Computed values

crystal, symmetry, theory, remark, formation energy [eV per atom], lab value
CoGe2, I4/mcm, MACE-MPA-0 (machine-learned potential), -, -0.11, -
ZnSiPAs, I212121, r2SCAN-L, -, -0.30, -
titanium orthosilicate, C222₁, SevenNet-0+D3(BJ) (machine-learned potential), -, -2.90, -
Ni4SeTe3, R3m, rSCAN, doubtful: it includes the strain energy of another functional's geometry, -0.12, -
Fe4 Sn3, I4/mmm, r2SCAN+rVV10, -, 0.17, -
Fr1 Nb1 S3 Se1 Tl2, Cm, DFT (r2SCAN), -, -1.00, -
rubidium tribromide, P1̄, r2SCAN+SOC, -, -1.16, RbBr3 (Pnma): formation enthalpy -100 kcal/mol (298 K)
Ag1 Ba1 Mg1, P6̄m2, DFT (PBEsol), -, -0.15, -